Calculations on W4Se5Te3 (Cm) (+2.4% (100) biaxial strain) with PBE+D3(BJ) yield an electron band mass of 0.63 m0.
With rev-vdW-DF2, we obtain for MoSeTe (Pm) (-0.8% (001) biaxial strain) (remark: doubtful) an electron band mass of 0.53 m0.
Calculations on In3Ga2Al3P8 (Cm) (-0.75% (001) biaxial strain) with r2SCAN meta-GGA (remark: doubtful) yield an electron band mass of 0.37 m0.
Calculations on HfZrGeSiO8 (I-4) (+1.6% (001) biaxial strain) with DFT-LDA yield an electron band mass of 1.59 m0.
Calculations on HfSnS3Se (P3m1) (ε_[1-100] = +1.2%, uniaxial) with rev-vdW-DF2 (remark: doubtful) yield an electron band mass of 0.45 m0.
Calculations on Ba2SrTi3O9 (Cmmm) (ε_[100] = -1.2%, uniaxial) with AM05 yield an electron band mass of 0.54 m0.
With PBE+D3(BJ), we obtain for MgCd2Zn2Te5 (R3m) an electron band mass of 0.07 m0.
With WC, we obtain for Ag2AlGaTe4 (I-4) an electron band mass of 0.07 m0.
Calculations on Y3In2Al3N8 (Cm) (-1.6% (001) biaxial strain) with PW91 (remark: doubtful) yield an electron band mass of 0.49 m0.
Calculations on Tl2BiAsSnS6 (P3) (constrained to the K2BiAsSnS6 lattice) with DFT-LDA yield an electron band mass of 0.58 m0.
Calculations on InAlN2 (Pna2_1) (ε_[010] = +1%, uniaxial) with DFT (PBE) yield an electron band mass of 0.18 m0.
With vdW-DF-C09, we obtain for Sr2HfTiO6 (Amm2) (remark: doubtful) an electron band mass of 1.98 m0.
With GLLB-SC, we obtain for SiO2 (C2/c) (ε_[100] = -0.75%, uniaxial) an electron band mass of 0.58 m0. In the lab, SiO2 (amorphous) shows an electron mass of 0.5 m_e (film, tunnelling effective mass, thermally grown thin oxide, Fowler-Nordheim tunnelling).
Calculations on NaLiH2 (P4/mmm) (+1% (001) biaxial strain) with DFT (PBE) yield an electron band mass of 0.47 m0.
Calculations on GeSiO4 (P2_1) with DFT (PBE) yield an electron band mass of 0.57 m0.
With rev-vdW-DF2, we obtain for NbW2ReS8 (Pmm2) an electron band mass of 0.67 m0.